First-principles data

formula & space group & case & theory & remark & substitutional energy [eV] \\
\hline
face-centered cubic gold & - & niobium substitutional, 1 out of 27 & rev-vdW-DF2 & doubtful: it includes the strain energy of another functional's geometry & 0.39 \\
GaAl2Te3 & C2/m, No. 12 & silicon-for-aluminum substitution (next to 1 Al and 3 Te), 1 out of 12 & rVV10 & doubtful & 1.64 \\